Calculated properties

Calculations on the reaction cyclo[C(CH2CH3)CH2CH2CH2CHCH]* → cyclo[C(CH2CH3)CH2CH2CHCHCH]* + H* on Ru(10-15) with harmonic transition-state theory on RPBE//rev-vdW-DF2 yield a log10(kf/s⁻¹) at 200 °C of 11.4, a log10(kf/s⁻¹) at 300 °C of 11.8, a log10(kf/s⁻¹) at 400 °C of 12.1 and a base-10 logarithm of the per-site reverse rate constant in s⁻¹ at 300 °C and unit coverages of 7.2.
With harmonic transition-state theory on rev-vdW-DF2, we obtain for the reaction MoCp(CO)2(NO)* → MoCp(CO)(NO)* + CO* on Mo(110) (remark: this method missed its lab check on barriers; it probably has a faster way to split) a log10(kf/s⁻¹) at 200 °C of 7.5, a log10(kf/s⁻¹) at 300 °C of 8.5, a log10(kf/s⁻¹) at 400 °C of 9.2, a base-10 logarithm of the per-site reverse rate constant in s⁻¹ at 300 °C and unit coverages of 6.7 and a log10 of the reaction probability per incident gas molecule at 300 °C of 0.0.
With harmonic transition-state theory on r²SCAN+rVV10//rev-vdW-DF2, we obtain for the reaction (Cp)* → cyclo[CCHCHCHCH]* + H* on Si-terminated tetragonal MoSi2(112) (remark: the same calculation in rev-vdW-DF2 missed its lab check on barriers; the surface itself rearranges) a log10(kf/s⁻¹) at 200 °C of -1.1, a log10(kf/s⁻¹) at 300 °C of 1.6 and a log10(kf/s⁻¹) at 400 °C of 3.5.
Calculations on the reaction Rh(Me-amd)(CO)* → Rh(Me-amd)* + CO* on Rh(111) (Me-amd: N,N'-dimethylacetamidinate) with harmonic transition-state theory on r²SCAN+rVV10//rev-vdW-DF2 (remark: the same calculation in rev-vdW-DF2 missed its lab check on barriers; an earlier saddle may be higher; the slab's lower magnetic state isn't used) yield a log10(kf/s⁻¹) at 200 °C of 6.3, a log10(kf/s⁻¹) at 300 °C of 7.6, a log10(kf/s⁻¹) at 400 °C of 8.4 and a base-10 logarithm of the per-site reverse rate constant in s⁻¹ at 300 °C and unit coverages of 13.1.
Calculations on the reaction Ir(Cp)* → Ir* + (Cp)* on Si-terminated IrSi(011) (axes b < a < c) with harmonic transition-state theory on r²SCAN+rVV10//rev-vdW-DF2 (remark: the same calculation in rev-vdW-DF2 missed its lab check on barriers; a much lower path may exist; DFT didn't follow the whole path) yield a log10(kf/s⁻¹) at 200 °C of -10.8, a log10(kf/s⁻¹) at 300 °C of -6.8, a log10(kf/s⁻¹) at 400 °C of -4.1 and a base-10 logarithm of the per-site reverse rate constant in s⁻¹ at 300 °C and unit coverages of 8.2.
Calculations on the elementary step Al(CH3)ClF* → AlClF* + CH3* on IrAl(110) with mixed Al/Ir termination with harmonic transition-state theory on RPBE//rev-vdW-DF2 (remark: an earlier saddle may be higher) yield a log10(kf/s⁻¹) at 200 °C of 9.2, a log10(kf/s⁻¹) at 300 °C of 9.9, a log10(kf/s⁻¹) at 400 °C of 10.3, a base-10 logarithm of the per-site reverse rate constant in s⁻¹ at 300 °C and unit coverages of 7.7 and a log10 of the reaction probability per incident gas molecule at 300 °C of 0.0.
With harmonic transition-state theory on RPBE//rev-vdW-DF2, we obtain for RuCl(CO)(a) → Ru(CO)(a) + Cl(a) on the Al-terminated (100) face of RuAl a log10(kf/s⁻¹) at 200 °C of 10.0, a log10(kf/s⁻¹) at 300 °C of 10.5, a log10(kf/s⁻¹) at 400 °C of 10.9 and a base-10 logarithm of the per-site reverse rate constant in s⁻¹ at 300 °C and unit coverages of 7.3.
With harmonic transition-state theory on r²SCAN+rVV10//rev-vdW-DF2, we obtain for the step with initial state cyclo[CCH(O)CHCCHCH]* and final state CHCCHCHCCHO* on W (110) (remark: the same calculation in rev-vdW-DF2 missed its lab check on barriers) a log10(kf/s⁻¹) at 200 °C of 11.2, a log10(kf/s⁻¹) at 300 °C of 11.6, a log10(kf/s⁻¹) at 400 °C of 11.9 and a common logarithm of the rate constant of the back reaction in s⁻¹ at 300 °C of -5.4.
Calculations on SiBrCl2(a) → SiBrCl(a) + Cl(a) on the Si-terminated (110) face of Mo3Si with harmonic transition-state theory on RPBE//rev-vdW-DF2 yield a log10(kf/s⁻¹) at 200 °C of 8.3, a log10(kf/s⁻¹) at 300 °C of 9.1, a log10(kf/s⁻¹) at 400 °C of 9.7 and a base-10 logarithm of the per-site reverse rate constant in s⁻¹ at 300 °C and unit coverages of 10.4.
With harmonic transition-state theory on RPBE//rev-vdW-DF2, we obtain for the elementary step CHOH* → CH* + OH* on CoAl(110) with mixed Al/Co termination a log10(kf/s⁻¹) at 200 °C of 12.9, a log10(kf/s⁻¹) at 300 °C of 13.0, a log10(kf/s⁻¹) at 400 °C of 13.0 and a base-10 logarithm of the per-site reverse rate constant in s⁻¹ at 300 °C and unit coverages of 3.5.
With harmonic transition-state theory on RPBE//rev-vdW-DF2, we obtain for the reaction Ti(CH2)(CH3)* → Ti(CH3)* + CH2* on Si-terminated TiSi(210) (axes b < c < a) a log10(kf/s⁻¹) at 200 °C of 5.3, a log10(kf/s⁻¹) at 300 °C of 6.6, a log10(kf/s⁻¹) at 400 °C of 7.6 and a base-10 logarithm of the per-site reverse rate constant in s⁻¹ at 300 °C and unit coverages of 10.1.
With harmonic transition-state theory on optB88-vdW//rev-vdW-DF2, we obtain for the reaction Ti(N(CH3)2)2(HCl)NCl* → Ti(N(CH3)2)2NCl* + HCl* on N/Ti-terminated TiN(100) (remark: the same calculation in rev-vdW-DF2 missed its lab check on barriers; the barrier may be far too high, as the path may not begin at the reactant's lowest pose; a reactant or product has no intact minimum) a log10(kf/s⁻¹) at 200 °C of 5.5, a log10(kf/s⁻¹) at 300 °C of 7.0 and a log10(kf/s⁻¹) at 400 °C of 8.0.
With harmonic transition-state theory on optB88-vdW//rev-vdW-DF2, we obtain for the step with initial state cyclo[C(CH2CH3)(O)CHCCHCH]* and final state CH3CH2C(O)CHCCHCH* on Ir (211) (remark: the same calculation in rev-vdW-DF2 missed its lab check on barriers) a log10(kf/s⁻¹) at 200 °C of 5.3, a log10(kf/s⁻¹) at 300 °C of 6.8, a log10(kf/s⁻¹) at 400 °C of 7.8 and a common logarithm of the rate constant of the back reaction in s⁻¹ at 300 °C of -2.4.
Calculations on the reaction cyclo[C(CHCH2)CHCHCHCH]* → cyclo[C(CHCH)CHCHCHCH]* + H* on Co(0001) with harmonic transition-state theory on RPBE//rev-vdW-DF2 yield a log10(kf/s⁻¹) at 200 °C of 7.4, a log10(kf/s⁻¹) at 300 °C of 8.4, a log10(kf/s⁻¹) at 400 °C of 9.2 and a base-10 logarithm of the per-site reverse rate constant in s⁻¹ at 300 °C and unit coverages of 8.0.
Calculations on the reaction Co(iPr-amd)2* → Co(iPr-amd)* + iPr-amd* on Co/Si-terminated CoSi(100) (iPr-amd: N,N'-diisopropylacetamidinate) with harmonic transition-state theory on r²SCAN+rVV10//rev-vdW-DF2 (remark: the same calculation in rev-vdW-DF2 missed its lab check on barriers; the energy of spin polarization is rev-vdW-DF2's; close to its periodic image, so may depend on the cell's size; may be off by tenths of an eV, from the treatment of spin; may be bound too weakly, as this method favours another spin; the barrier may be far too high, as the path may not begin at the reactant's lowest pose; only an estimate, as no saddle converged; the slab's lower magnetic state isn't used) yield a log10(kf/s⁻¹) at 200 °C of -3.3, a log10(kf/s⁻¹) at 300 °C of -0.5 and a log10(kf/s⁻¹) at 400 °C of 1.5.
Calculations on the dissociation step cyclo[C(CH2CH3)(SiI3)CHCHCHCH]_ads → CpEt_ads + SiI3_ads on the CoSi2(111) slab terminated by Si with harmonic transition-state theory on r²SCAN+rVV10//rev-vdW-DF2 (remark: the same calculation in rev-vdW-DF2 missed its lab check on barriers) yield a log10(kf/s⁻¹) at 200 °C of 4.3, a log10(kf/s⁻¹) at 300 °C of 5.7, a log10(kf/s⁻¹) at 400 °C of 6.7, a base-10 logarithm of the per-site reverse rate constant in s⁻¹ at 300 °C and unit coverages of -9.9 and a log10 of the reaction probability per incident gas molecule at 300 °C of -6.0.
Calculations on the surface reaction Ta(NH2)F3* → TaF3* + NH2* on the N termination of ε-phase TaN(10-11) with harmonic transition-state theory on r²SCAN+rVV10//rev-vdW-DF2 (remark: the same calculation in rev-vdW-DF2 missed its lab check on barriers) yield a log10(kf/s⁻¹) at 200 °C of 5.6, a log10(kf/s⁻¹) at 300 °C of 7.0, a log10(kf/s⁻¹) at 400 °C of 7.9 and a base-10 logarithm of the per-site reverse rate constant in s⁻¹ at 300 °C and unit coverages of 4.0.
With harmonic transition-state theory on optB88-vdW//rev-vdW-DF2, we obtain for the reaction Zr(N(CH3)2)3* → Zr(N(CH3)2)2* + N(CH3)2* on Si-terminated ZrSi2(021) (axes c < a < b) (remark: the same calculation in rev-vdW-DF2 missed its lab check on barriers) a log10(kf/s⁻¹) at 200 °C of 10.5, a log10(kf/s⁻¹) at 300 °C of 10.9, a log10(kf/s⁻¹) at 400 °C of 11.1 and a base-10 logarithm of the per-site reverse rate constant in s⁻¹ at 300 °C and unit coverages of 4.8.
With harmonic transition-state theory on rev-vdW-DF2, we obtain for the reaction Al(CH3CH(CH2)CH3)2* + ScCp2Cl* → Al(CH3CH(CH2)CH3)2Cl* + ScCp2* on Al/Sc-terminated Al3Sc(111) (remark: this method missed its lab check on barriers) a log10 of the forward rate coefficient in s⁻¹ per surface site at 200 °C, for unit coverages of the reactants of 7.6, a log10 of the forward rate coefficient in s⁻¹ per surface site at 300 °C, for unit coverages of the reactants of 8.5, a log10 of the forward rate coefficient in s⁻¹ per surface site at 400 °C, for unit coverages of the reactants of 9.1 and a base-10 logarithm of the per-site reverse rate constant in s⁻¹ at 300 °C and unit coverages of 9.5.
With harmonic transition-state theory on optB88-vdW//rev-vdW-DF2, we obtain for the reaction CH2C* → CHC* + H* on Si-terminated C54-TiSi2(111) (remark: the same calculation in rev-vdW-DF2 missed its lab check on barriers) a log10(kf/s⁻¹) at 200 °C of 2.7, a log10(kf/s⁻¹) at 300 °C of 4.5, a log10(kf/s⁻¹) at 400 °C of 5.8 and a base-10 logarithm of the per-site reverse rate constant in s⁻¹ at 300 °C and unit coverages of 6.7.
Calculations on N2* ⟶ 2 N* on NiSi2(111) with Si termination with harmonic transition-state theory on r²SCAN+rVV10//rev-vdW-DF2 (remark: the same calculation in rev-vdW-DF2 missed its lab check on barriers; the surface itself rearranges; a much lower path may exist) yield a log10(kf/s⁻¹) at 200 °C of -24.1, a log10(kf/s⁻¹) at 300 °C of -18.3, a log10(kf/s⁻¹) at 400 °C of -14.2, a base-10 logarithm of the per-site reverse rate constant in s⁻¹ at 300 °C and unit coverages of -0.6 and a log10 of the reaction probability per incident gas molecule at 300 °C of -30.7.
Calculations on BHN(C(CH3)(NCH3))(CH3)* → Me-amd* + BH* on the Cu(111) surface (Me-amd: N,N'-dimethylacetamidinate) with harmonic transition-state theory on optB88-vdW//rev-vdW-DF2 (remark: the same calculation in rev-vdW-DF2 missed its lab check on barriers) yield a log10(kf/s⁻¹) at 200 °C of 2.0, a log10(kf/s⁻¹) at 300 °C of 4.0, a log10(kf/s⁻¹) at 400 °C of 5.3 and a base-10 logarithm of the per-site reverse rate constant in s⁻¹ at 300 °C and unit coverages of 10.1.
With harmonic transition-state theory on rev-vdW-DF2, we obtain for SiH2I* → SiH2* + I* on the Si-terminated tetragonal WSi2(112) surface (remark: this method missed its lab check on barriers; no saddle, as the path falls straight to the products) a log10(kf/s⁻¹) at 200 °C of 10.8, a log10(kf/s⁻¹) at 300 °C of 11.0, a log10(kf/s⁻¹) at 400 °C of 11.1 and a base-10 logarithm of the per-site reverse rate constant in s⁻¹ at 300 °C and unit coverages of 6.3.
With harmonic transition-state theory on optB88-vdW//rev-vdW-DF2, we obtain for the elementary step CH3CHCH2* → CH3CHCH* + H* on the Si-terminated (011) surface of MnP-type RhSi (axes b < a < c) (remark: the same calculation in rev-vdW-DF2 missed its lab check on barriers) a log10(kf/s⁻¹) at 200 °C of 3.8, a log10(kf/s⁻¹) at 300 °C of 5.4, a log10(kf/s⁻¹) at 400 °C of 6.6, a base-10 logarithm of the per-site reverse rate constant in s⁻¹ at 300 °C and unit coverages of 5.0 and a log10 of the reaction probability per incident gas molecule at 300 °C of -3.9.
With harmonic transition-state theory on optB88-vdW//rev-vdW-DF2, we obtain for the reaction CHOH* → HCO* + H* on Al-terminated Al3Ta(110) (remark: the same calculation in rev-vdW-DF2 missed its lab check on barriers) a log10(kf/s⁻¹) at 200 °C of 4.8, a log10(kf/s⁻¹) at 300 °C of 6.3 and a log10(kf/s⁻¹) at 400 °C of 7.3.
Calculations on the reaction RhCp(CO)2* → RhCp(CO)* + CO* on Al/Rh-terminated RhAl(110) with harmonic transition-state theory on RPBE//rev-vdW-DF2 yield a log10(kf/s⁻¹) at 200 °C of 11.1, a log10(kf/s⁻¹) at 300 °C of 11.4, a log10(kf/s⁻¹) at 400 °C of 11.7, a base-10 logarithm of the per-site reverse rate constant in s⁻¹ at 300 °C and unit coverages of 3.5 and a log10 of the reaction probability per incident gas molecule at 300 °C of 0.0.
Calculations on the reaction Al(CH3)3Cl* + TiCpCl2* → Ti(CH3)CpCl2* + Al(CH3)2Cl* on Al-terminated Al3Ti(110) with harmonic transition-state theory on RPBE//rev-vdW-DF2 (remark: only an estimate, as no saddle converged) yield a log10 of the forward rate coefficient in s⁻¹ per surface site at 200 °C, for unit coverages of the reactants of 2.3, a log10 of the forward rate coefficient in s⁻¹ per surface site at 300 °C, for unit coverages of the reactants of 4.4 and a log10 of the forward rate coefficient in s⁻¹ per surface site at 400 °C, for unit coverages of the reactants of 5.9.
With harmonic transition-state theory on optB88-vdW//rev-vdW-DF2, we obtain for the surface dissociation step C2H6(ad) → 2 CH3(ad) on HfN(100), Hf/N termination (remark: the same calculation in rev-vdW-DF2 missed its lab check on barriers; the program warned about an electronic state) a log10(kf/s⁻¹) at 200 °C of -9.5, a log10(kf/s⁻¹) at 300 °C of -5.7, a log10(kf/s⁻¹) at 400 °C of -3.0, a base-10 logarithm of the per-site reverse rate constant in s⁻¹ at 300 °C and unit coverages of -13.6 and a log10 of the reaction probability per incident gas molecule at 300 °C of -17.4.
With harmonic transition-state theory on rev-vdW-DF2, we obtain for CH2CO(a) → CH2C(a) + O(a) on the Pt(111) facet (remark: this method missed its lab check on barriers) a log10(kf/s⁻¹) at 200 °C of -10.7, a log10(kf/s⁻¹) at 300 °C of -6.7, a log10(kf/s⁻¹) at 400 °C of -3.9, a base-10 logarithm of the per-site reverse rate constant in s⁻¹ at 300 °C and unit coverages of -0.2 and a log10 of the reaction probability per incident gas molecule at 300 °C of -8.4.